{"formula": "Ta3B2", "sg": "P4/mbm", "case": "Sb as a dilute alloying solute", "xc": "r²SCAN", "dilute heat of solution of Sb [eV]": 3.03, "enthalpy of solution of Sb at saturation [eV]": 3.31, "relaxation volume of the Sb solute [Å³]": 18.2}
{"formula": "FeAlSi2", "sg": "Cmcm", "case": "Sb as a dilute alloying solute", "xc": "r²SCAN", "dilute heat of solution of Sb [eV]": 1.75, "enthalpy of solution of Sb at saturation [eV]": 2.24, "relaxation volume of the Sb solute [Å³]": 10.8, "ΔH_sol(saturation) − ΔH_sol(elemental reference) [eV]": 0.50}
{"formula": "C49 zirconium disilicide", "case": "Sb as a dilute alloying solute", "xc": "r²SCAN", "dilute heat of solution of Sb [eV]": 0.78, "enthalpy of solution of Sb at saturation [eV]": 0.78, "relaxation volume of the Sb solute [Å³]": 10.2, "ΔH_sol(saturation) − ΔH_sol(elemental reference) [eV]": 0.00}
{"formula": "Zr3N", "sg": "R-3c", "case": "Sb as a dilute alloying solute", "xc": "r²SCAN", "dilute heat of solution of Sb [eV]": 0.89, "enthalpy of solution of Sb at saturation [eV]": 3.19, "relaxation volume of the Sb solute [Å³]": 0.3}